PbYb2Se4 (Pnma): theory against experiment

Density
- calculated, r2SCAN+rVV10: 7.71 g/cm³
- measured: 7.776 g/cm³ (orthorhombic, calculated from X-ray cell)